First-principles data

The reaction O-H* + Pt(MeCp)Me3 → O-Pt(MeCp)Me2* + CH4 (first ligand exchange) on hydroxylated α-Al2O3(0001), with 15.3 bridging OH per nm² (1.37 nm² cell) was studied in transition-state theory on r2SCAN+rVV10 (remark: this method missed its lab check on barriers), where its log10 surface reaction rate constant (s⁻¹, from the adsorbed state, 100 °C) equals -15.5, its log10 surface reaction rate constant (s⁻¹, from the adsorbed state, 200 °C) equals -9.7, its log10 surface reaction rate constant (s⁻¹, from the adsorbed state, 300 °C) equals -5.9 and its log10 surface reaction rate constant (s⁻¹, from the adsorbed state, 400 °C) equals -3.2. Within ωB97M-V//r2SCAN+rVV10, the ligand transfer O* + BBr3 → O-BBr2* + Br*, which hands Br to a top Y atom (originally bonded to 5 O) on clean bixbyite Y2O3(111) (1.94 nm² cell) (remark: not checked against measurements; the ligand ends on another atom) is found to have a best-site reaction energy, ΔE_r, with the separated reactants as the zero of energy of -4.62 eV. Within PBEsol (partly with r2SCAN force constants) + T-matrix, N-site As in wurtzite GaN (No. 186) (neutral) (remark: not checked against measurements) is found to have a lowest frequency of resonant phonon scattering, identified from phase shifts, sharp or broad of 3.3 THz. A freestanding [001]-oriented nanowire, 0.43 nm in diameter, of tetragonal Al3Ti (No. 139) (D022 structure, 8 atoms per repeat, as Al6Ti2) was studied in r²SCAN (remark: partly reconstructed from the ideal cut; magnetic here, unlike the bulk, perhaps spuriously), where its mean relative bond-length change Δd/d_0 on relaxing the ideal bulk-truncated structure equals -2.2 % and its greatest width of the nanowire between atomic centres equals 2.8 Å. Within RPBE on rescaled rev-vdW-DF2 geometries, Mo_Ta defect at a depth of 3.3 Å in N-terminated ε-TaN(10-11) (remark: the same calculation in rev-vdW-DF2 missed its lab check on pure metals) is found to have an energy to replace one tantalum atom with molybdenum using the elemental solids as reservoirs of 1.20 eV. iodine transfer to the surface (SiH2I2* → SiH2I* + I*) on tetragonal WSi2(112) with Si termination and an initial Si adatom density of 14.5 nm⁻² (1.24 nm² cell) was studied in rev-vdW-DF2 (remark: this method missed its lab check on clean surfaces' barriers; the surface itself rearranges; the layer rearranges into a lower form than its reference; an adsorbed state may be short-lived; the barrier may be far too high, as the path may not begin at the reactant's lowest pose; the search may have missed a lower arrangement of the layer), where its activation energy (E_a) relative to the adsorbed reactant state equals 0.35 eV. Within r2SCAN+rVV10//rev-vdW-DF2, CH3O* → HCHO* + H* on Hf/N-terminated HfN(100) (remark: the same calculation in rev-vdW-DF2 missed its lab check) is found to have an activation energy (E_a) relative to the adsorbed reactant state of 1.44 eV. Within DD-RSH-CAM, In on Zn's site in zinc-blende ZnS (F-43m) (remark: a lower state may be missing; a charge may not be stable; this method missed its lab check on levels) is found to have a spectral width of the emission at T = 300 K (h⁺ capture, initial q = 0) of 0.55 eV. one Nb atom on free-standing monolayer 1T-SnS2 with two S vacancies, one in each face and as close as they can be was studied in HSE06+rVV10 on r2SCAN+rVV10 geometries (remark: the same calculation in r2SCAN+rVV10 missed its lab check; a lower state that displaces an atom of the sheet isn't counted), where its binding energy at the most stable site, relative to the free atom (positive = bound) equals 6.90 eV and its most favorable site energy, adatom on the perfect sheet as reference equals -1.54 eV. Within HSE, (V_N + H) near the interface of polar-oriented GaN with overlying SiO2 (1.3 Å into the GaN from interface 1, the Ga face, (0001), of GaN against SiO2) (remark: one site in one model; the defect moves or rebonds away from this site; includes a wider rearrangement of the stack; an unsure charge correction; its depth differs with its charge; not checked against measurements) is found to have a defect passivation energy with a reservoir of H2 molecules and a mid-gap Fermi level in GaN (negative for an exothermic reaction) of 0.34 eV. An O atom (bonded to 3 Ga; 2.98 Å from the defect) at interstitial H (charge -1; as H on metal; nearest metals Ga at 1.6 Å, Ga at 2.0 Å, Ga at 2.5 Å, Ga at 3.1 Å and Zn at 3.4 Å) in amorphous ternary oxide containing gallium and zinc in a mole ratio of 2 to 1 was studied in HSE06 on r2SCAN geometries (remark: such values missed their lab check; a learned potential made the glass; usually not the lowest form at this charge), where its NQCC C_Q for ¹⁷O equals 6.16 MHz. Si-site Mn in 3C-SiC (3C polytype, charge -1, spin 2, about Cs symmetry, nucleus: Si with 4 C at 1.86 to 1.90 Å, 3.07 Å from the atom with the most spin, mean of 4 alike, the higher in isotropic coupling's size of 2 such) was studied in HSE (remark: the isotropic part lacks core polarization), where its Si-29 contact hyperfine constant equals -8.20 MHz and its ²⁹Si anisotropic HFCC A_aniso (A∥ = A_iso + 2A_aniso) equals -0.60 MHz.